First-principles data

According to r²SCAN, Pd7P2Te (space group I4/mmm) has a Pd 4d contribution to N(EF) in states per eV per Pd atom of 0.40, a P 3p contribution to N(EF) in states per eV per P atom of 0.53, a Te 5s contribution to N(EF) in states per eV per Te atom of 0.070 and a Te 5p contribution to N(EF) in states per eV per Te atom of 0.67.